LAK on r2SCAN geometries run on amorphous Ga-Zn-O with Ga:Zn = 2:1, O atom (bonded to 3 Ga at 1.86 to 1.88 Å) (the 2nd highest in coupling of 3 such), pristine, quenched model 8 (remark: such values missed their lab check; a learned potential made the glass) finished: ¹⁷O quadrupolar coupling constant C_Q = 5.06 MHz
HSE06 on r2SCAN geometries run on amorphous In-Zn-O with In:Zn = 1:5, O atom (bonded to 1 In and 3 Zn; 3.71 Å from the defect) at interstitial H (charge -1; as H on metal; nearest metals Zn at 1.6 Å, Zn at 1.7 Å, Zn at 2.9 Å, Zn at 3.2 Å and Zn at 3.2 Å) (remark: such values missed their lab check; a learned potential made the glass; usually not the lowest form at this charge; includes a lasting rearrangement of the glass) finished: ¹⁷O quadrupolar coupling constant C_Q = 2.50 MHz
LAK on r2SCAN geometries run on amorphous Ga-Zn-O with Ga:Zn = 5:1, O atom (bonded to 3 Ga; 3.41 Å from the defect) at interstitial H (charge -1; as a hydroxyl; nearest metals Ga at 2.5 Å, Ga at 2.5 Å, Ga at 2.5 Å, Zn at 2.6 Å and Ga at 3.2 Å) (remark: such values missed their lab check; a learned potential made the glass; metals trap two of the electrons) finished: ¹⁷O quadrupolar coupling constant C_Q = 4.32 MHz
HSE06 on r2SCAN geometries run on amorphous In-Zn-O with In:Zn = 1:3, O atom (bonded to 4 Zn; 3.08 Å from the defect) at interstitial H (charge -1; as a hydroxyl; nearest metals Zn at 2.3 Å, Zn at 2.5 Å, Zn at 2.7 Å, In at 2.7 Å and In at 2.7 Å) (remark: such values missed their lab check; a learned potential made the glass; it may ionize in a larger cell; metals trap two of the electrons, and in HSE06 such forms are almost never as stable as charge +1) finished: ¹⁷O quadrupolar coupling constant C_Q = -2.09 MHz
HSE06 on r2SCAN geometries run on a-In₂O₃, O atom (bonded to 4 In; 3.06 Å from the defect) at an O vacancy (charge +2; the missing O was bonded to 3 In; nearest metals In at 2.3 Å, In at 2.3 Å, In at 2.6 Å, In at 3.0 Å and In at 3.5 Å) (remark: such values missed their lab check; a learned potential made the glass; includes a lasting rearrangement of the glass) finished: ¹⁷O quadrupolar coupling constant C_Q = 2.08 MHz
LAK on r2SCAN geometries run on amorphous InGaZnO₄ generated with a cooling rate of 3 K/ps, O atom (bonded to 1 In and 2 Ga; 2.81 Å from the defect) at an O vacancy holding two H (charge +2; as one H on metal and a hydroxyl; the missing O was bonded to 2 In and 2 Zn; nearest metals In at 2.1 Å, In at 2.1 Å, Zn at 2.2 Å, Zn at 2.5 Å and Ga at 3.4 Å) (remark: such values missed their lab check; a learned potential made the glass) finished: ¹⁷O quadrupolar coupling constant C_Q = 5.25 MHz
HSE06 on r2SCAN geometries run on amorphous In-Zn-O with In:Zn = 1:2, O atom (bonded to 4 Zn; to 1 In and 3 Zn without the defect; 3.96 Å from the defect) at interstitial H (charge -1; as a hydroxyl; nearest metals Zn at 2.4 Å, Zn at 2.4 Å, Zn at 2.4 Å, Zn at 2.4 Å and In at 2.5 Å) (remark: such values missed their lab check; a learned potential made the glass; it may ionize in a larger cell; metals trap two of the electrons, and in HSE06 such forms are almost never as stable as charge +1) finished: ¹⁷O quadrupolar coupling constant C_Q = 2.76 MHz
HSE06 on r2SCAN geometries run on amorphous In-Ga-Zn oxide (In:Ga:Zn = 2:3:1), O atom (bonded to 3 Ga; 2.90 Å from the defect) at an O vacancy (charge 0; the missing O was bonded to 2 In and 2 Ga; nearest metals Ga at 1.6 Å, In at 1.8 Å, In at 2.5 Å, Ga at 2.8 Å and Zn at 2.9 Å) (remark: such values missed their lab check; a learned potential made the glass) finished: ¹⁷O quadrupolar coupling constant C_Q = 5.59 MHz
r2SCAN meta-GGA run on amorphous Ga-Zn oxide (Ga:Zn = 1:5), O atom (bonded to 1 Ga and 3 Zn; 2.48 Å from the defect) at interstitial H (charge -1; as H on metal; nearest metals Zn at 1.5 Å, Zn at 2.0 Å, Zn at 2.7 Å, Zn at 2.8 Å and Zn at 3.0 Å) (remark: such values missed their lab check; a learned potential made the glass; usually not the lowest form at this charge) finished: ¹⁷O quadrupolar coupling constant C_Q = 1.00 MHz, asymmetry parameter of the nuclear quadrupole interaction = 0.73
r2SCAN meta-GGA run on amorphous indium gallium zinc oxide with an atomic ratio of In:Ga:Zn = 2:1:3, O atom (bonded to 2 In, 1 Ga and 1 Zn; 2.62 Å from the defect) at interstitial H (charge -1; as a hydroxyl; nearest metals Zn at 2.6 Å, Zn at 2.6 Å, In at 2.6 Å, In at 2.8 Å and In at 2.8 Å) (remark: such values missed their lab check; a learned potential made the glass; it may ionize in a larger cell; metals trap two of the electrons, and in HSE06 such forms are almost never as stable as charge +1; includes a lasting rearrangement of the glass) finished: ¹⁷O quadrupolar coupling constant C_Q = -3.36 MHz, asymmetry parameter of the nuclear quadrupole interaction = 0.77
HSE06 on r2SCAN geometries run on amorphous indium gallium zinc oxide with an atomic ratio of In:Ga:Zn = 10:1:1, O atom (bonded to 3 In; 3.18 Å from the defect) at interstitial H (charge +1; as a hydroxyl; nearest metals Zn at 2.5 Å, In at 2.7 Å, In at 2.8 Å, In at 2.8 Å and In at 3.4 Å) (remark: such values missed their lab check; a learned potential made the glass) finished: ¹⁷O quadrupolar coupling constant C_Q = 4.84 MHz
LAK on r2SCAN geometries run on amorphous In-Ga-Zn oxide (In:Ga:Zn = 1:4:1), O atom (bonded to 1 In, 1 Ga and 1 Zn at 1.80 to 2.09 Å), defect-free, quenched sample 5 (remark: such values missed their lab check; a learned potential made the glass) finished: ¹⁷O quadrupolar coupling constant C_Q = 4.86 MHz
r2SCAN meta-GGA run on amorphous In-Ga-O with In:Ga = 1:5, O atom (bonded to 3 Ga; 2.72 Å from the defect) at an O vacancy with one H 2.9 Å away (charge -1; as H on metal; the missing O was bonded to 4 Ga; the metals nearest to the vacant site are Ga at 1.4 Å, Ga at 1.5 Å, Ga at 2.4 Å, Ga at 3.5 Å and Ga at 3.8 Å) (remark: such values missed their lab check; a learned potential made the glass; metals trap two of the electrons, and in HSE06 such forms are almost never as stable as charge +1) finished: ¹⁷O quadrupolar coupling constant C_Q = 5.94 MHz, asymmetry parameter of the nuclear quadrupole interaction = 0.35
HSE06 on r2SCAN geometries run on amorphous Ga-Zn-O with Ga:Zn = 1:1, O atom (bonded to 2 Ga and 1 Zn; 2.44 Å from the defect) at an O vacancy holding one H (charge -1; as H on metal; the missing O was bonded to 2 Ga and 1 Zn; nearest metals Ga at 1.2 Å, Ga at 1.8 Å, Zn at 2.1 Å, Ga at 3.4 Å and Ga at 3.7 Å) (remark: such values missed their lab check; a learned potential made the glass; metals trap two of the electrons; the sign means little, as η is near 1) finished: ¹⁷O quadrupolar coupling constant C_Q = 3.77 MHz
HSE06 on r2SCAN geometries run on amorphous In-Ga-O with In:Ga = 1:2, O atom (bonded to 2 In and 1 Ga; 3.06 Å from the defect) at an O vacancy (charge 0; the missing O was bonded to 3 Ga; nearest metals Ga at 1.6 Å, Ga at 1.7 Å, Ga at 2.3 Å, Ga at 2.9 Å and Ga at 3.1 Å) (remark: such values missed their lab check; a learned potential made the glass) finished: ¹⁷O quadrupolar coupling constant C_Q = 3.16 MHz
r2SCAN meta-GGA run on amorphous indium gallium zinc oxide with an atomic ratio of In:Ga:Zn = 1:3:6, O atom (bonded to 2 Ga and 1 Zn; 3.96 Å from the defect) (the higher in coupling of 2 such) at interstitial H (charge -1; as a hydroxyl; nearest metals Ga at 2.5 Å, Zn at 2.5 Å, In at 3.0 Å, In at 3.0 Å and Ga at 3.0 Å) (remark: such values missed their lab check; a learned potential made the glass; it may ionize in a larger cell; metals trap two of the electrons, and in HSE06 such forms are almost never as stable as charge +1) finished: ¹⁷O quadrupolar coupling constant C_Q = 5.45 MHz, asymmetry parameter of the nuclear quadrupole interaction = 0.42
LAK on r2SCAN geometries run on amorphous Ga2O3, O atom (bonded to 3 Ga at 1.86 to 1.94 Å), defect-free, quenched sample 7 (remark: such values missed their lab check; a learned potential made the glass) finished: ¹⁷O quadrupolar coupling constant C_Q = 4.77 MHz
r2SCAN meta-GGA run on amorphous In-Ga-Zn oxide (In:Ga:Zn = 3:2:1), O atom (bonded to 3 In and 1 Zn; 3.76 Å from the defect) at an O vacancy with one H 2.9 Å away (charge -1; as H on metal; the missing O was bonded to 1 In, 1 Ga and 2 Zn; the metals nearest to the vacant site are Ga at 1.7 Å, In at 1.9 Å, Zn at 2.2 Å, Zn at 2.3 Å and In at 3.6 Å) (remark: such values missed their lab check; a learned potential made the glass; it may ionize in a larger cell; metals trap two of the electrons, and in HSE06 such forms are almost never as stable as charge +1) finished: ¹⁷O quadrupolar coupling constant C_Q = 2.68 MHz, asymmetry parameter of the nuclear quadrupole interaction = 0.79
r2SCAN meta-GGA run on amorphous In-Zn-O with In:Zn = 2:1, O atom (bonded to 4 In; 3.53 Å from the defect) (the lower in coupling of 2 such) at interstitial H (charge +1; as a hydroxyl; nearest metals In at 2.6 Å, In at 2.7 Å, In at 2.8 Å, In at 2.9 Å and In at 3.0 Å) (remark: such values missed their lab check; a learned potential made the glass) finished: ¹⁷O quadrupolar coupling constant C_Q = 1.18 MHz, asymmetry parameter of the nuclear quadrupole interaction = 0.40
LAK on r2SCAN geometries run on amorphous Ga-Zn-O with Ga:Zn = 1:2, O atom (bonded to 4 Zn; 3.33 Å from the defect) at interstitial H (charge +1; as a hydroxyl; nearest metals Zn at 2.4 Å, Zn at 2.5 Å, Zn at 2.6 Å, Zn at 3.2 Å and Zn at 3.2 Å) (remark: such values missed their lab check; a learned potential made the glass; the sign means little, as η is near 1) finished: ¹⁷O quadrupolar coupling constant C_Q = 2.53 MHz
HSE06 on r2SCAN geometries run on amorphous In-Ga oxide (In:Ga = 1:1), O atom (neighbours Ga at 1.90 Å (which has 4 O), In at 2.05 Å (5 O), In at 2.16 Å (5 O); 2.36 Å from the defect) at interstitial H (charge -1; as H on metal; nearest metals Ga at 1.7 Å, In at 1.9 Å, Ga at 2.9 Å, Ga at 3.0 Å and In at 3.5 Å) (remark: such values missed their lab check; a learned potential made the glass; usually not the lowest form at this charge) finished: ¹⁷O quadrupolar coupling constant C_Q = 5.02 MHz, asymmetry parameter of the nuclear quadrupole interaction = 0.27
HSE06 on r2SCAN geometries run on amorphous indium gallium zinc oxide with an atomic ratio of In:Ga:Zn = 5:1:3, O atom (bonded to 2 In and 2 Zn; 3.85 Å from the defect) at an O vacancy holding two H (charge +2; as one H on metal and a hydroxyl; the missing O was bonded to 2 In and 2 Zn; nearest metals In at 1.9 Å, Zn at 2.1 Å, Zn at 2.2 Å, In at 2.6 Å and Zn at 3.7 Å) (remark: such values missed their lab check; a learned potential made the glass) finished: ¹⁷O quadrupolar coupling constant C_Q = -2.13 MHz
HSE06 on r2SCAN geometries run on amorphous In-Ga oxide (In:Ga = 2:1), O atom (bonded to 4 In; 2.62 Å from the defect) at interstitial H (charge -1; as a hydroxyl; nearest metals In at 2.5 Å, In at 2.7 Å, In at 2.7 Å, In at 2.7 Å and In at 2.8 Å) (remark: such values missed their lab check; a learned potential made the glass; metals trap two of the electrons, and in HSE06 such forms are almost never as stable as charge +1; includes a lasting rearrangement of the glass) finished: ¹⁷O quadrupolar coupling constant C_Q = 1.84 MHz
HSE06 on r2SCAN geometries run on amorphous In-Ga-O with In:Ga = 3:1, O atom (bonded to 4 In; 2.91 Å from the defect) at an O vacancy (charge 0; the missing O was bonded to 3 In and 1 Ga; nearest metals In at 1.5 Å, In at 2.4 Å, Ga at 2.5 Å, In at 2.6 Å and In at 2.8 Å) (remark: such values missed their lab check; a learned potential made the glass; it may ionize in a larger cell; includes a lasting rearrangement of the glass) finished: ¹⁷O quadrupolar coupling constant C_Q = -4.14 MHz
LAK on r2SCAN geometries run on amorphous indium gallium zinc oxide with an atomic ratio of In:Ga:Zn = 1:3:2, O atom (bonded to 1 In, 1 Ga and 2 Zn; 3.55 Å from the defect) at interstitial H (charge -1; as a hydroxyl; nearest metals Ga at 2.4 Å, Zn at 2.5 Å, In at 2.6 Å, Zn at 2.8 Å and Zn at 2.8 Å) (remark: such values missed their lab check; a learned potential made the glass; metals trap two of the electrons, and in HSE06 such forms are almost never as stable as charge +1) finished: ¹⁷O quadrupolar coupling constant C_Q = -2.21 MHz
r2SCAN meta-GGA run on amorphous indium gallium zinc oxide with an atomic ratio of In:Ga:Zn = 3:1:1, O atom (bonded to 2 In and 1 Ga; to 3 In and 1 Ga without the defect; 3.05 Å from the defect) at an O vacancy (charge +2; the missing O was bonded to 1 In and 2 Ga; nearest metals Ga at 2.1 Å, Ga at 2.2 Å, In at 2.8 Å, In at 3.4 Å and In at 3.5 Å) (remark: such values missed their lab check; a learned potential made the glass) finished: ¹⁷O quadrupolar coupling constant C_Q = 3.82 MHz, asymmetry parameter of the nuclear quadrupole interaction = 0.51
r2SCAN meta-GGA run on amorphous indium gallium zinc oxide with an atomic ratio of In:Ga:Zn = 5:1:6, O atom (bonded to 1 In and 2 Zn; 3.81 Å from the defect) at interstitial H (charge +1; as a hydroxyl; nearest metals Ga at 2.4 Å, In at 2.6 Å, Zn at 2.9 Å, In at 3.1 Å and In at 3.2 Å) (remark: such values missed their lab check; a learned potential made the glass; the sign means little, as η is near 1) finished: ¹⁷O quadrupolar coupling constant C_Q = -3.14 MHz, asymmetry parameter of the nuclear quadrupole interaction = 0.92